Simulation summary

Formula & Space group & Theory & Result \\
\hline
MgIn₁₅Sn₄ & P4/mmm & r²SCAN & spectral extent of optical hyperbolicity 0.00 eV; interband ε_2 averaged over 800–2500 nm 76 \\
Li₄Ni₃Fe₃Sn₂O₁₆ & Cm & r2SCAN+U & energy separation between the spin-up and spin-down valence band maxima 0.57 eV; E_CBM(opposite spin) − E_CBM 0.07 eV \\
LaNi4Cu8 & I4/mmm & r²SCAN & interband ε_2 at 0.5 eV 94; interband ε_2 at 0.75 eV 61; interband ε_2 at 1 eV 35; interband ε_2 at 1.25 eV 28; interband ε_2 at 1.5 eV 24; interband ε_2 at 2 eV 18 \\
FeIr3 & I4/mmm & r²SCAN & average partial charge on iron by Bader partitioning 0.86 e; average partial charge on iridium by Bader partitioning -0.29 e \\